DFT results

Calculations on MnCo3Ga4 (001) [P4/mmm] (outermost layer Mn, subsurface Ga) with r2SCAN meta-GGA yield a work function φ of 3.63 eV. With r²SCAN with HSE06 band edges, we obtain for the Vac_O defect in NH4ScAs2O7 [P21/c] (4e (0.01, 0.52, 0.27), μi from equilibrium with the host's decomposition phases) (remark: further charges may be stable; The perfect crystal gains by a distortion that a defect or a carrier set off in another calculation, so it is probably unstable at 0 K, and these numbers are for the undistorted form) a formation energy in the +2 charge state with the Fermi level at the valence band maximum of -3.84 eV, a formation energy in the +1 charge state with the Fermi level at the valence band maximum of -0.96 eV and a formation energy in the 0 charge state with the Fermi level at the valence band maximum of 0.56 eV. Calculations on RbNa7Co2O6 (110) [C2/m] (outermost layer half a plane of Rb, subsurface Na, from the bulk band edges) with HSE06 hybrid DFT yield a CBM depth below vacuum of 0.31 eV. Calculations on the Vac_Sb^{×} defect in PrSbTe [P4/nmm] (Sb-rich limit) with r²SCAN+rVV10 yield a formation energy without structural relaxation of 1.30 eV and a change in total magnetic moment excluding 4f moments of 0.0 Bohr magnetons. Calculations on Li3Ga(BO3)2 (011) [P-1] (outermost layer Li, subsurface LiO2) with r2SCAN meta-GGA yield an E_surf of 0.29 J/m². With r²SCAN with HSE06 band edges, we obtain for interstitial Y in 2H-YCuO2 [P63/mmc] (in the growth that favours it most) a defect formation energy at mid-gap of 6.59 eV. With r²SCAN with HSE06 band edges, we obtain for the Vac_O defect in LiInMo3O8 [P3m1] (Wyck. 3d, x/a = 0.16, y/b = 0.84, z/c = 0.78) a photoluminescence linewidth at 300 K for recombination of a conduction-band electron with the defect in charge state +1 of 0.52 eV. Calculations on the Vac_Mg defect in MgSiAsP [I212121] with r²SCAN with HSE06 band edges (remark: further charges may be stable) yield a (2−/1−) double acceptor level above the valence band of 0.70 eV and a (2−/1−) double acceptor level below the conduction band of 1.20 eV. Calculations on RuSi (001) [C2/m] (outermost layer Si, subsurface Ru) with r2SCAN meta-GGA yield a work function φ of 5.19 eV. With r2SCAN meta-GGA, we obtain for Ti3As (001) [P42/n] (outermost layer Ti (out of TiAs), subsurface As (out of TiAs) and Ti) an E_surf of 1.93 J/m². Calculations on Te vacancy in TlBiTe2 [R-3m] with HSE06 hybrid DFT (remark: further charges may be stable) yield a (0/2+) transition level above the valence band of 0.58 eV, a (0/2+) transition level below the conduction band of 0.09 eV, a (2−/0) transition level above the valence band of 0.58 eV and a (2−/0) transition level below the conduction band of 0.08 eV. Calculations on C15 CaNi2 (110) [Fd-3m] (outermost layer Ni, subsurface CaNi) with r2SCAN meta-GGA yield a work function φ of 3.92 eV. With r2SCAN meta-GGA, we obtain for B on Ge's site next to Sn on Ge's site in zinc-blende SiGe [F-43m] (an ordered alloy) (remark: B_Ge–Sn_Ge(-1) can rearrange into a lower defect; Sn_Ge(0) can rearrange into a lower defect) an association energy (isolated defects minus complex) for B_Ge′ + Sn_Ge^{×} -> (B_Ge–Sn_Ge)′ of 0.06 eV. With r²SCAN with HSE06 band edges, we obtain for O vacancy in BiGaO3 [Pcca] (site 4c at 0 0.36 0.25) (remark: further charges may be stable; The perfect crystal gains by a distortion that a defect or a carrier set off in another calculation, so it is probably unstable at 0 K, and these numbers are for the undistorted form) a (0/2+) transition level above the valence band of 2.82 eV and a (0/2+) transition level below the conduction band of 0.29 eV. With r2SCAN meta-GGA, we obtain for the Vac_Ho^{×} defect in HoWB4 [Pbam] (Ho-rich limit) a formation energy E_f of 5.96 eV. With r2SCAN meta-GGA, we obtain for Nd2O2Se [P-3m1] an E_f of -3.30 eV per atom.